formula; case; method; remark; energy of the final state relative to the neutral passivated site alone and an electron at the conduction edge of Si0.75Ge0.25 [eV]
Si0.75Ge0.25(001)/SiO2 interface with Si0.75Ge0.25 pseudomorphically strained to Si; Si dangling bond (backed by two Si and one Ge, a model of the Pb1 centre) near the interface, 1.0 Å into the Si0.75Ge0.25 from interface 1, total charge -1, reaction: Si-H → bare Si + H in a nearby bond; HISS; "one path at one site in one model; the products have a lower arrangement; the same calculation in HSE06 missed its lab check"; 2.79